DFT results

| crystal | space group | theory | remark | ΔH$_{mix}$ relative to Hf$_2$CrSi$_2$ (P4/mbm) and Ti$_2$CrSi$_2$ (P4/mbm) [meV/atom] |
|---|---|---|---|---|
| HfTi$_3$Cr$_2$Si$_4$ | Amm2, #38 | SevenNet-0 (machine-learned potential) | doubtful: the cell and its end members may not have kept one structure | 7.713 |
| Hf$_3$TiCr$_2$Si$_4$ | Amm2, #38 | HSE06 | doubtful: the cell and its end members may not have kept one structure | 10.66 |
| HfTiCrSi$_2$ | Cmmm, #65 | optB86b-vdW | doubtful: it includes the strain energy of another functional's geometry | 10.05 |